Relaxed structures from a DFT study of an Al vacancy near the interface of Si3N4 on the polar faces of Al0.25Ga0.75N

They can include metastable forms and reference structures, such as a clean host or a free molecule. Learned potentials proposed many of the starting structures, and made any amorphous part.

A periodic cell (Al19Ga55H21N146Si50, charge +3), relaxed in r2SCAN:
291
Lattice="11.4786 0 0 -0.4415 11.4701 0 -0.3003 -0.2072 23.7841" pbc="T T T"
H 7.406 10.221 0.001
N 10.04 1.109 0.313
N 0.064 6.665 0.516
N 9.206 4.394 0.663
N 7.003 1.975 0.763
N 3.814 2.723 0.843
N 6.114 5.03 0.768
N 2.169 8.895 0.804
N 10.581 9.666 0.797
N 4.291 11.073 0.765
N 1.484 0.383 0.936
N 3.146 5.821 0.876
N 8.314 7.354 0.91
N 5.267 8.047 0.898
N 0.873 1.341 1.038
N 7.5 10.384 0.992
Ga 8.81 2.458 1.193
Ga 11.096 4.747 1.276
Ga 10.14 7.808 1.33
Al 9.273 10.98 1.295
Ga 6.625 0.26 1.397
Ga 5.772 3.214 1.411
Al 4.808 6.282 1.45
Ga 1.806 7.023 1.357
Ga 2.72 4.163 1.526
Ga 7.887 5.55 1.451
Ga 3.939 9.311 1.507
Al 0.808 9.949 1.475
Ga 3.686 0.976 1.561
Ga 7.013 8.613 1.555
N 8.831 2.485 3.209
N 11.036 4.796 3.214
N 9.265 10.924 3.21
N 6.559 0.19 3.343
N 1.774 7.107 3.344
N 10.141 7.827 3.279
N 0.905 10.082 3.304
N 3.518 0.934 3.407
N 0.451 1.714 3.384
N 5.692 3.306 3.354
N 2.618 4.062 3.412
N 7.864 5.528 3.363
N 4.851 6.319 3.362
N 3.929 9.309 3.418
N 6.98 8.598 3.453
Ga 10.171 1.235 3.903
Ga 7.053 1.996 3.925
Ga 9.261 4.256 3.902
Ga 10.556 9.639 3.937
Ga 1.7 0.446 4.001
Ga 3.945 2.763 4.029
Ga 0.836 3.473 3.96
Al 6.126 5.048 3.977
Al 3.077 5.842 3.959
Ga 0 6.564 3.954
Ga 8.366 7.324 3.979
Al 5.255 8.064 4.023
Al 2.177 8.84 4.009
Ga 7.499 10.424 3.965
Ga 4.405 11.109 4.061
N 1.742 0.431 5.938
N 10.125 1.213 5.883
N 7.018 1.946 5.89
N 3.924 2.739 5.944
N 0.815 3.541 5.925
N 9.293 4.285 5.863
N 6.134 5.032 5.856
N 3.029 5.835 5.859
N -0.001 6.539 5.91
N 8.365 7.348 5.907
N 5.218 8.118 5.895
N 2.19 8.838 5.896
N 10.572 9.64 5.874
N 7.453 10.444 5.912
N 4.403 11.117 5.991
Al 6.586 0.204 6.535
Ga 8.8 2.487 6.498
Ga 5.708 3.249 6.539
Ga 2.592 4.044 6.541
Al 11.012 4.788 6.514
Ga 7.913 5.538 6.482
Ga 4.808 6.309 6.528
Al 1.741 7.08 6.495
Ga 10.145 7.855 6.519
Ga 7.008 8.633 6.502
Al 3.921 9.35 6.534
Ga 9.241 10.912 6.537
Ga 3.492 0.951 6.593
Ga 0.409 1.73 6.55
Ga 0.859 10.123 6.575
N 6.56 0.206 8.436
N 8.781 2.494 8.445
N 11.012 4.783 8.413
N 7.85 5.542 8.421
N 1.744 7.085 8.383
N 6.966 8.616 8.444
N 3.941 9.321 8.42
N 3.45 0.995 8.546
N 0.442 1.692 8.531
N 5.654 3.274 8.495
N 2.635 3.998 8.498
N 4.847 6.306 8.483
N 10.129 7.9 8.462
N 0.868 10.181 8.539
N 9.236 10.906 8.49
Ga 9.22 4.301 9.02
Al 6.132 5.024 9.043
Ga -0.023 6.592 9.024
Ga 8.336 7.35 9
Al 5.244 8.082 9.028
Ga 10.11 1.228 9.104
Ga 7.008 1.989 9.086
Al 3.923 2.752 9.11
Ga 0.857 3.508 9.128
Ga 3.04 5.808 9.091
Ga 2.172 8.845 9.116
Ga 7.454 10.397 9.075
Ga 4.335 11.123 9.068
Al 1.738 0.449 9.175
Ga 10.575 9.681 9.183
N 9.206 4.307 10.948
N 6.144 4.998 10.944
N 8.354 7.379 10.915
N 5.221 8.079 10.919
N 3.919 2.763 11.022
N -0.008 6.637 10.951
N 7.447 10.403 11.039
N 4.276 11.041 11.012
N 1.71 0.456 11.116
N 10.085 1.293 11.056
N 7.052 1.972 11.065
N 0.831 3.494 11.14
N 2.98 5.835 11.052
N 2.188 8.797 11.086
N 10.569 9.749 11.208
Ga 10.973 4.863 11.518
Ga 4.803 6.267 11.543
Ga 6.485 0.155 11.573
Al 8.799 2.573 11.573
Ga 5.695 3.229 11.621
Ga 7.878 5.618 11.559
Ga 10.105 7.898 11.588
Ga 6.994 8.593 11.552
Al 3.936 9.258 11.599
Ga 3.504 0.962 11.703
Al 0.363 1.707 11.661
Al 1.675 7.065 11.67
Ga 9.143 11.022 11.742
Ga 2.613 4.05 11.762
Ga 0.948 10.113 11.85
H 0.236 1.528 13.246
H 3.847 1.161 13.31
N 6.096 -0.016 13.408
N 8.924 2.95 13.384
N 10.775 5.204 13.45
N 6.964 8.291 13.449
N 8.062 5.783 13.489
N 5.011 6.101 13.461
N 9.978 7.809 13.489
N 1.392 7.136 13.557
N 4.046 8.685 13.559
N 5.574 3.146 13.744
N 2.965 4.282 13.69
N 9.012 -0.001 13.802
N 1.554 9.819 13.817
H -0.041 4.532 13.866
Si 9.132 4.567 13.93
H 4.252 9.622 13.947
H 6.551 3.375 13.963
Si 8.377 7.429 14.005
Si 5.478 7.631 14.044
Si -0.23 6.833 14.118
Si 4.59 4.648 14.236
H 0.429 2.67 14.296
Si 2.374 8.344 14.313
H 9.315 10.976 14.348
Si 5.564 1.325 14.396
Si 6.952 11.175 14.479
Si 8.818 1.72 14.553
N 0.524 3.406 15.012
N 7.228 1.377 15.12
Si 0.869 10.601 15.104
Si 2.125 3.943 15.152
N 1.506 0.807 15.377
N 10.645 10.655 15.526
N 9.172 4.335 15.603
N 3.307 2.78 15.738
N 8.445 7.869 15.711
N 4.628 0.488 15.759
N 10.065 1.848 15.769
N 5.669 7.656 15.758
N 6.56 10.181 15.788
N -0.404 6.801 15.871
Si 10.581 3.47 16.034
N 4.704 4.843 15.967
N 2.792 8.052 16.011
Si -0.135 0.816 16.126
Si 2.999 1.182 16.134
H 9.006 5.133 16.201
N 1.93 5.287 16.264
Si 7.014 8.593 16.295
Si 9.781 7.594 16.747
N 1.257 10.028 16.744
Si 4.356 7.938 16.754
Si 5.247 10.885 16.766
H 6.388 2.066 16.929
Si 4.524 3.363 16.86
Si 0.464 5.769 17.015
Si 3.427 5.415 17.069
Si -0.393 10.209 17.147
N 4.211 9.596 17.37
N 11.05 4.224 17.474
Si 2.479 9.18 17.456
N 5.657 2.356 17.586
H 6.779 6.061 17.698
N 2.557 1.369 17.792
N 10.275 8.926 17.79
N -0.162 0.329 17.857
N 9.373 6.452 17.95
N 6.812 0.13 18.029
N 4.037 6.719 17.963
N 7.05 8.772 18.008
H 1.865 0.696 18.107
N 3.463 4.013 18.062
H 8.728 2.152 18.467
N 0.576 6.764 18.451
Si 7.9 6.007 18.65
Si 7.335 10.37 18.728
Si 2.63 2.744 18.815
Si 10.028 3.9 18.908
Si 5.883 1.277 19.02
N 9.613 2.22 18.965
N 8.325 4.443 19.197
Si 10.537 6.53 19.235
N 2.079 8.874 19.187
Si 10.33 0.702 19.268
N 8.943 10.685 19.337
Si 10.07 9.318 19.483
Si 6.465 8.138 19.571
Si 4.245 6.295 19.689
N 4.93 -0.048 19.818
Si 1.581 7.29 19.794
N 1.274 3.045 19.867
N 10.902 4.994 19.935
N 3.776 2.322 19.993
N 5.395 4.917 20.024
N 2.536 5.878 20.13
N 7.474 6.885 20.107
N 4.858 7.936 20.134
N 6.363 2.49 20.23
N 9.862 7.795 20.175
N 6.588 9.768 20.16
Si 7.086 4.057 20.295
N 2.083 0.359 20.399
N -0.071 9.912 20.438
Si 1.67 10.095 20.427
Si 1.095 4.675 20.486
Si 4.863 3.388 20.624
Si 3.722 0.76 20.657
Si 4.737 9.742 20.653
H -0.438 10.729 20.948
N 10.936 0.946 20.991
Si 1.059 1.635 20.96
Si 8.66 7.405 21.337
N 0.671 7.399 21.394
H 0.134 8.266 21.355
N 3.086 9.897 21.527
Si 7.206 10.131 21.749
N 8.273 0.334 21.878
N 7.322 4.338 22.029
H 7.461 0.9 22.149
N 0.747 4.861 22.186
N 9.522 6.061 22.218
N 8.172 8.795 22.169
N 3.996 0.957 22.349
Si 9.729 1.262 22.34
N 10.069 3.053 22.344
N 4.477 3.66 22.283
N 5.482 10.161 22.253
H 5.438 6.153 22.406
N 1.577 2.323 22.502
Si -0.182 6.278 22.499
Si 8.935 4.423 22.683
Si 5.75 4.766 22.8
Si 4.012 10.84 22.79
Si 3.371 2.445 22.898
Si 0.271 3.432 22.985
H 1.938 8.652 23.567
H 10.221 9.421 23.557
H 7.948 7.292 23.685
H 5.003 7.903 23.662

A periodic cell (Al19Ga55H21N146Si50, charge +4, net moment 1 μB), relaxed in r2SCAN:
291
Lattice="11.4786 0 0 -0.4415 11.4701 0 -0.3003 -0.2072 23.7841" pbc="T T T"
H 7.333 10.306 0.007
N 10.013 1.156 0.332
N 0.042 6.697 0.517
N 9.171 4.421 0.674
N 6.978 2.008 0.798
N 3.792 2.691 0.836
N 0.775 3.692 0.845
N 6.09 5.033 0.761
N 2.168 8.913 0.801
N 10.634 9.767 0.799
N 4.303 11.076 0.76
N 3.132 5.828 0.942
N 8.322 7.386 0.916
N 5.271 8.05 0.89
N 7.487 10.42 0.998
Ga 8.778 2.483 1.148
Ga 1.798 7.036 1.339
Ga 10.148 7.896 1.299
Al 9.262 11.035 1.254
Ga 6.578 0.292 1.385
Ga 3.44 0.892 1.449
Ga 5.685 3.207 1.388
Ga 2.553 4.125 1.413
Ga 10.936 4.901 1.383
Ga 7.84 5.576 1.435
Al 4.79 6.284 1.438
Al 0.884 10.089 1.439
Ga 7.004 8.642 1.529
Ga 3.949 9.321 1.484
N 0.609 1.646 1.899
N 0.459 1.758 3.039
N 8.808 2.539 3.215
N 9.255 10.962 3.2
N 6.549 0.217 3.343
N 5.653 3.338 3.349
N 10.95 4.89 3.311
N 1.74 7.124 3.344
N 10.114 7.89 3.264
N 0.894 10.104 3.299
N 3.504 0.96 3.369
N 2.597 4.078 3.383
N 7.836 5.559 3.359
N 4.846 6.347 3.361
N 6.963 8.621 3.437
N 3.916 9.328 3.407
Ga 6.979 2.035 3.913
Al 3.081 5.865 3.909
Ga 10.536 9.671 3.94
Ga 9.851 1.194 4.011
Ga 3.914 2.789 4.003
Ga 0.867 3.825 4.049
Ga 9.194 4.305 3.959
Al 6.1 5.074 3.974
Ga -0.038 6.674 3.992
Ga 8.342 7.352 3.971
Al 5.242 8.082 4.016
Al 2.183 8.825 3.999
Ga 7.447 10.42 3.961
Ga 4.41 11.126 4.035
Ga 1.913 0.261 4.094
N 3.005 5.851 5.834
N 1.708 0.462 5.936
N 10.113 1.239 5.881
N 7 1.966 5.882
N 3.901 2.754 5.928
N 0.781 3.559 5.918
N 9.257 4.31 5.899
N 6.112 5.052 5.854
N -0.022 6.571 5.932
N 8.348 7.371 5.9
N 5.201 8.14 5.887
N 2.171 8.864 5.886
N 10.554 9.664 5.872
N 7.44 10.467 5.905
N 4.379 11.14 5.972
Al 6.566 0.223 6.536
Ga 8.754 2.527 6.532
Ga 5.687 3.272 6.54
Al 10.969 4.827 6.543
Ga 7.875 5.573 6.503
Ga 4.785 6.33 6.525
Al 1.731 7.098 6.501
Ga 10.115 7.879 6.542
Ga 6.987 8.649 6.51
Al 3.908 9.37 6.534
Ga 3.499 0.982 6.611
Ga 0.388 1.756 6.574
Ga 2.602 4.069 6.553
Ga 0.832 10.117 6.601
Ga 9.219 10.907 6.564
N 6.543 0.217 8.429
N 10.998 4.795 8.421
N 7.832 5.558 8.431
N 1.734 7.097 8.383
N 6.952 8.63 8.444
N 3.927 9.332 8.413
N 3.432 1.003 8.54
N 0.424 1.705 8.517
N 8.765 2.503 8.454
N 5.637 3.284 8.49
N 2.618 4.007 8.493
N 4.83 6.317 8.477
N 10.113 7.917 8.471
N 0.853 10.191 8.537
N 9.221 10.919 8.492
Ga 9.201 4.317 9.037
Ga -0.034 6.61 9.037
Ga 8.319 7.364 9.021
Al 5.229 8.093 9.035
Ga 10.092 1.237 9.123
Ga 6.986 1.996 9.098
Al 3.911 2.758 9.117
Ga 0.842 3.522 9.143
Al 6.113 5.036 9.055
Ga 3.028 5.82 9.101
Ga 2.166 8.854 9.129
Ga 7.433 10.409 9.09
Ga 4.323 11.129 9.081
Al 1.723 0.455 9.185
Ga 10.56 9.693 9.21
N 6.13 4.999 10.949
N 8.344 7.381 10.924
N 5.211 8.082 10.92
N 3.911 2.757 11.015
N 9.194 4.309 10.952
N -0.016 6.641 10.953
N 7.436 10.408 11.043
N 4.266 11.044 11.011
N 1.687 0.453 11.101
N 10.075 1.294 11.057
N 7.042 1.976 11.063
N 0.822 3.493 11.137
N 2.969 5.829 11.057
N 2.183 8.797 11.085
N 10.559 9.752 11.211
Ga 10.961 4.867 11.528
Ga 6.471 0.161 11.588
Al 8.789 2.576 11.581
Ga 5.683 3.227 11.626
Ga 7.865 5.621 11.58
Ga 4.793 6.271 11.555
Ga 10.096 7.9 11.604
Ga 6.985 8.597 11.564
Al 3.93 9.263 11.614
Ga 3.478 0.952 11.722
Al 0.352 1.703 11.668
Ga 2.612 4.037 11.743
Al 1.667 7.066 11.679
Ga 9.133 11.023 11.764
Ga 0.941 10.11 11.866
H 0.229 1.532 13.247
H 3.711 1.122 13.295
N 6.103 -0.002 13.417
N 8.928 2.941 13.387
N 10.771 5.199 13.449
N 8.051 5.767 13.499
N 4.984 6.106 13.466
N 9.985 7.814 13.495
N 6.969 8.28 13.452
N 1.401 7.113 13.558
N 4.049 8.686 13.561
N 2.996 4.242 13.698
N 9.031 -0.012 13.795
N 5.593 3.135 13.751
N 1.558 9.805 13.806
H 6.578 3.37 13.938
H -0.042 4.53 13.865
Si 9.127 4.561 13.934
Si 8.386 7.411 14.004
Si 5.479 7.628 14.049
H 4.249 9.622 13.954
Si -0.228 6.832 14.11
H 0.44 2.67 14.289
Si 4.634 4.649 14.253
Si 2.378 8.33 14.318
H 9.331 10.965 14.348
Si 5.641 1.33 14.441
Si 6.97 11.165 14.476
Si 8.842 1.711 14.559
N 0.532 3.41 15.002
Si 0.884 10.599 15.09
N 7.271 1.367 15.151
Si 2.125 3.939 15.17
N 1.523 0.806 15.354
N 10.661 10.653 15.518
N 9.178 4.321 15.605
N 3.324 2.787 15.718
N 8.455 7.846 15.715
N 4.654 0.498 15.752
N 10.092 1.84 15.766
N 5.681 7.646 15.759
N 6.58 10.172 15.784
N -0.396 6.786 15.863
Si 10.59 3.463 16.029
N 4.737 4.84 15.973
N 2.801 8.041 16.01
Si -0.107 0.811 16.122
Si 3.019 1.177 16.108
H 9.012 5.123 16.198
N 1.951 5.284 16.252
Si 7.028 8.585 16.287
Si 9.798 7.582 16.74
Si 4.367 7.938 16.75
N 1.274 10.026 16.732
Si 5.262 10.874 16.763
H 6.428 2.073 16.938
Si 4.556 3.361 16.863
Si 0.481 5.755 16.992
Si 3.447 5.411 17.064
Si -0.374 10.202 17.132
Si 2.502 9.178 17.43
N 4.234 9.591 17.372
N 11.067 4.215 17.466
N 5.692 2.366 17.59
H 6.794 6.063 17.724
N 2.585 1.368 17.762
N 10.298 8.913 17.784
N -0.143 0.315 17.855
N 6.831 0.125 18.025
N 3.478 4.006 18.048
N 9.401 6.454 17.967
N 4.051 6.711 17.963
N 7.082 8.768 18
H 1.929 0.671 18.094
H 8.752 2.134 18.44
N 0.601 6.741 18.426
Si 7.933 5.983 18.651
Si 7.354 10.369 18.718
Si 2.657 2.728 18.794
Si 10.055 3.875 18.905
Si 5.899 1.267 19.017
N 9.626 2.203 18.958
N 8.35 4.427 19.204
Si 10.59 6.476 19.224
N 2.098 8.853 19.171
Si 10.349 0.692 19.265
N 8.965 10.672 19.329
Si 10.094 9.331 19.453
Si 6.499 8.146 19.551
Si 4.276 6.274 19.683
Si 1.612 7.263 19.738
N 4.96 -0.079 19.815
N 1.3 3.018 19.844
N 10.926 4.96 19.938
N 3.814 2.296 19.963
N 5.427 4.903 20.024
N 2.559 5.869 20.138
N 7.559 6.922 20.1
N 4.907 7.908 20.131
N 6.39 2.462 20.243
N 9.881 7.768 20.172
N 6.626 9.759 20.161
Si 7.11 4.018 20.297
N 2.116 0.312 20.35
Si 1.706 10.06 20.413
Si 1.12 4.639 20.487
N -0.056 9.865 20.456
Si 3.75 0.738 20.633
Si 4.887 3.365 20.618
Si 4.769 9.725 20.648
Si 1.094 1.582 20.917
N 10.96 0.923 20.982
H -0.427 10.681 20.972
N 0.588 7.343 21.322
Si 8.68 7.385 21.392
H 0.157 8.268 21.366
N 3.109 9.85 21.529
Si 7.241 10.123 21.75
N 8.307 0.314 21.871
N 7.333 4.325 22.031
H 7.486 0.886 22.096
N 0.759 4.814 22.188
N 9.527 6.036 22.225
N 8.219 8.79 22.191
N 4.035 0.926 22.322
N 4.483 3.637 22.275
N 5.513 10.132 22.256
Si 9.744 1.262 22.351
N 1.621 2.237 22.439
N 10.086 3.045 22.364
H 5.443 6.141 22.389
Si -0.188 6.218 22.499
Si 8.944 4.396 22.682
Si 5.746 4.752 22.789
Si 4.038 10.817 22.783
Si 3.388 2.399 22.888
Si 0.334 3.327 22.945
H 1.956 8.686 23.564
H 10.278 9.521 23.559
H 7.943 7.323 23.691
H 5.001 7.904 23.653

A periodic cell (Al19Ga55H21N146Si50, charge +4, net moment 1 μB), relaxed in r2SCAN:
291
Lattice="11.4786 0 0 -0.4415 11.4701 0 -0.3003 -0.2072 23.7841" pbc="T T T"
H 7.342 10.191 0.006
N 9.908 1.068 0.221
N 0.064 6.659 0.519
N 9.2 4.389 0.663
N 6.962 1.967 0.75
N 3.806 2.723 0.846
N 6.111 5.029 0.768
N 2.168 8.886 0.804
N 10.58 9.656 0.793
N 4.286 11.065 0.767
N 1.394 0.367 0.91
N 3.143 5.813 0.879
N 8.309 7.351 0.911
N 5.258 8.04 0.901
N 7.473 10.367 0.992
N 0.838 1.332 1.081
Ga 8.737 2.484 1.187
Ga 11.096 4.751 1.275
Ga 10.137 7.79 1.329
Al 9.243 10.924 1.293
Ga 6.614 0.252 1.407
Ga 5.756 3.224 1.414
Ga 1.806 7.013 1.36
Ga 2.711 4.161 1.531
Ga 7.88 5.55 1.451
Al 4.803 6.276 1.452
Ga 3.933 9.304 1.511
Al 0.805 9.915 1.488
Ga 3.754 0.992 1.584
Ga 6.999 8.593 1.565
N 8.826 2.478 3.194
N 11.036 4.79 3.212
N 9.26 10.914 3.198
N 6.555 0.185 3.349
N 1.775 7.103 3.347
N 10.141 7.82 3.278
N 0.906 10.075 3.309
N 3.52 0.93 3.413
N 0.454 1.703 3.362
N 5.689 3.302 3.358
N 2.616 4.056 3.417
N 7.863 5.523 3.362
N 4.849 6.314 3.366
N 3.928 9.304 3.424
N 6.978 8.591 3.461
Ga 10.169 1.228 3.892
Ga 7.047 1.992 3.929
Ga 9.261 4.253 3.897
Ga 10.555 9.629 3.937
Ga 1.702 0.438 4.004
Ga 3.943 2.763 4.04
Ga 0.835 3.467 3.958
Al 6.125 5.046 3.979
Al 3.076 5.837 3.962
Ga 0.002 6.559 3.955
Ga 8.367 7.317 3.981
Al 5.252 8.057 4.03
Al 2.179 8.832 4.017
Ga 7.494 10.416 3.97
Ga 4.404 11.098 4.073
N 1.749 0.427 5.94
N 10.131 1.208 5.87
N 7.021 1.943 5.893
N 0.817 3.533 5.922
N 9.296 4.281 5.856
N 6.136 5.03 5.857
N 3.031 5.829 5.864
N 0.003 6.535 5.909
N 8.369 7.344 5.907
N 5.218 8.114 5.901
N 2.195 8.834 5.904
N 10.576 9.636 5.872
N 7.456 10.441 5.914
N 3.926 2.732 5.954
N 4.406 11.113 6.002
Al 6.591 0.2 6.539
Ga 0.412 1.724 6.548
Ga 8.808 2.484 6.489
Ga 5.711 3.249 6.538
Ga 2.592 4.04 6.544
Al 11.016 4.784 6.509
Ga 7.916 5.535 6.48
Ga 4.809 6.305 6.531
Al 1.744 7.075 6.498
Ga 10.148 7.85 6.518
Ga 7.011 8.626 6.502
Al 3.924 9.345 6.543
Ga 9.247 10.908 6.531
Ga 3.496 0.945 6.603
Ga 0.862 10.118 6.576
N 6.569 0.205 8.446
N 8.793 2.494 8.437
N 11.02 4.781 8.407
N 7.856 5.541 8.417
N 1.751 7.082 8.387
N 6.971 8.612 8.444
N 3.947 9.321 8.434
N 0.45 1.687 8.531
N 5.659 3.277 8.496
N 2.64 3.993 8.505
N 4.85 6.305 8.487
N 10.136 7.896 8.46
N 0.876 10.178 8.541
N 9.247 10.902 8.483
N 3.462 0.987 8.569
Ga 9.229 4.305 9.011
Al 6.139 5.029 9.043
Ga -0.018 6.589 9.025
Ga 8.344 7.347 9
Al 5.251 8.078 9.033
Ga 10.117 1.224 9.095
Ga 7.019 2 9.067
Al 3.933 2.753 9.107
Ga 0.858 3.506 9.124
Ga 3.044 5.805 9.092
Ga 2.176 8.84 9.122
Ga 7.47 10.387 9.063
Ga 4.352 11.114 9.071
Al 1.739 0.442 9.176
Ga 10.585 9.674 9.18
N 9.214 4.315 10.936
N 6.149 5.006 10.944
N 8.361 7.382 10.913
N 5.226 8.079 10.923
N 10.093 1.287 11.048
N 7.065 1.994 11.045
N 3.936 2.76 11.038
N -0.002 6.637 10.95
N 7.466 10.398 11.031
N 1.725 0.453 11.135
N 0.834 3.491 11.139
N 2.984 5.827 11.059
N 2.198 8.794 11.091
N 4.311 11.038 11.059
N 10.586 9.745 11.202
Ga 6.544 0.186 11.516
Al 8.816 2.584 11.548
Ga 10.975 4.867 11.523
Ga 4.807 6.269 11.548
Ga 3.52 0.96 11.631
Ga 5.717 3.25 11.63
Ga 7.888 5.625 11.564
Ga 10.111 7.895 11.597
Ga 7.001 8.589 11.552
Al 3.939 9.241 11.615
Al 0.363 1.709 11.664
Ga 2.61 4.046 11.741
Al 1.676 7.061 11.677
Ga 9.168 11.009 11.725
Ga 0.954 10.096 11.871
H 0.216 1.538 13.245
N 6.21 0.101 13.385
H 4.011 1.223 13.369
N 8.931 2.95 13.359
N 10.768 5.203 13.452
N 8.049 5.783 13.49
N 4.978 6.124 13.464
N 9.983 7.823 13.493
N 6.965 8.306 13.453
N 1.396 7.116 13.561
N 4.047 8.699 13.569
N 5.581 3.177 13.749
N 2.975 4.259 13.706
N 9.035 -0.026 13.805
N 1.561 9.813 13.816
H -0.051 4.534 13.871
Si 9.121 4.573 13.926
H 6.559 3.383 13.982
Si 8.384 7.427 14.005
H 4.211 9.616 14.008
Si -0.237 6.838 14.12
Si 5.477 7.64 14.052
Si 5.406 1.337 14.348
H 0.423 2.673 14.297
Si 4.619 4.675 14.255
Si 2.366 8.33 14.328
H 9.357 10.965 14.348
Si 8.863 1.704 14.495
Si 6.99 11.124 14.501
N 7.213 1.349 15.037
N 0.512 3.404 15.02
Si 0.872 10.599 15.099
Si 2.103 3.947 15.187
N 1.5 0.812 15.348
N 10.647 10.654 15.516
N 9.148 4.321 15.598
N 4.605 0.465 15.739
N 3.31 2.779 15.706
N 8.441 7.869 15.712
N 10.052 1.841 15.752
N 5.662 7.657 15.763
N 6.542 10.169 15.792
N -0.411 6.803 15.871
Si 10.561 3.472 16.038
N 4.706 4.853 15.975
N 2.784 8.049 16.017
Si -0.132 0.815 16.11
Si 2.976 1.182 16.132
H 8.978 5.122 16.194
N 1.924 5.292 16.268
Si 7.011 8.577 16.309
N 1.258 10.04 16.741
Si 9.778 7.598 16.752
Si 4.347 7.945 16.758
Si 5.225 10.876 16.774
H 6.384 2.071 16.935
Si 4.522 3.372 16.856
Si 0.455 5.778 17.021
Si 3.422 5.425 17.077
Si -0.394 10.21 17.141
N 4.211 9.595 17.384
N 11.041 4.226 17.471
Si 2.475 9.181 17.454
N 5.649 2.361 17.578
H 6.776 6.074 17.704
N -0.167 0.338 17.837
N 2.552 1.383 17.78
N 10.263 8.938 17.79
N 6.807 0.141 18.017
N 3.455 4.011 18.048
N 9.37 6.455 17.951
N 4.038 6.724 17.969
N 7.052 8.78 18.015
H 1.908 0.681 18.126
N 0.573 6.773 18.45
H 8.702 2.171 18.502
Si 7.898 6.018 18.656
Si 7.333 10.38 18.726
Si 2.634 2.747 18.812
Si 10.024 3.915 18.909
Si 5.871 1.284 19.021
N 9.607 2.231 18.962
Si 10.33 0.71 19.237
N 8.32 4.449 19.196
Si 10.534 6.539 19.238
N 2.075 8.883 19.188
N 8.937 10.705 19.347
Si 10.068 9.322 19.488
Si 6.466 8.143 19.577
Si 4.242 6.3 19.695
N 4.931 -0.048 19.82
Si 1.578 7.3 19.794
N 1.284 3.055 19.867
N 10.898 5 19.939
N 3.789 2.317 19.982
N 5.39 4.916 20.03
N 2.534 5.885 20.126
N 7.465 6.886 20.115
N 4.858 7.946 20.138
N 6.373 2.487 20.236
N 9.865 7.803 20.179
N 6.591 9.783 20.163
Si 7.08 4.066 20.292
N 2.084 0.366 20.397
N -0.074 9.927 20.436
Si 1.664 10.1 20.424
Si 1.096 4.689 20.476
Si 4.866 3.385 20.625
Si 4.727 9.743 20.647
Si 3.724 0.759 20.658
Si 1.071 1.648 20.949
H -0.438 10.74 20.946
N 10.939 0.969 20.966
Si 8.663 7.407 21.328
N 0.683 7.413 21.406
H 0.132 8.271 21.355
N 3.084 9.904 21.528
Si 7.188 10.096 21.761
N 8.273 0.355 21.934
N 7.323 4.339 22.031
H 7.454 0.93 22.173
N 0.76 4.874 22.182
N 9.523 6.07 22.226
N 8.171 8.792 22.183
Si 9.754 1.319 22.262
N 4.476 3.658 22.286
N 5.479 10.159 22.26
N 3.996 0.957 22.352
N 10.083 3.07 22.354
H 5.437 6.157 22.41
N 1.578 2.323 22.504
Si -0.175 6.288 22.491
Si 8.933 4.442 22.682
Si 5.748 4.767 22.796
Si 4.003 10.839 22.788
Si 3.373 2.444 22.898
Si 0.296 3.453 22.982
H 1.934 8.64 23.565
H 10.227 9.404 23.553
H 7.943 7.293 23.685
H 4.994 7.895 23.665
